{"compound": "Mg3InN", "space_group": "Pm-3m", "method": "r²SCAN", "electrons per atom (filled shells, In 5s)": 1.7, "band centre from the Fermi level (filled shells, In 5s) [eV]": -5.89, "electrons per atom (filled shells, In 5p)": 3.4, "band centre from the Fermi level (filled shells, In 5p) [eV]": -2.22, "electrons per atom (filled shells, N 2p)": 4.9, "band centre from the Fermi level (filled shells, N 2p) [eV]": -3.43}
{"compound": "TiPtCu4", "space_group": "F-43m, #216", "method": "r²SCAN", "shear modulus [GPa]": 76.4, "Young's modulus [GPa]": 202, "Poisson ratio": 0.32, "density [g/cm³]": 10.9, "hydrostatic bulk modulus [GPa]": 189, "universal anisotropy index": 0.02}
{"compound": "TlYS2", "space_group": "R-3m, #166", "method": "GW (G0W0@r2SCAN)", "calculated least direct gap [eV]": 3.89, "quasiparticle weight at valence top": 0.78, "quasiparticle weight at conduction bottom": 0.81, "calculated band gap with spin-orbit coupling [eV]": 2.41, "calculated least direct gap with spin-orbit coupling [eV]": 3.81}
{"compound": "Ti3Cu", "space_group": "P4/mmm, #123", "method": "r²SCAN", "absorption of a small sphere in water (400 to 700 nm) [μm²/μm³]": 16, "absorption of a small sphere in water (700 to 1350 nm) [μm²/μm³]": 3.6}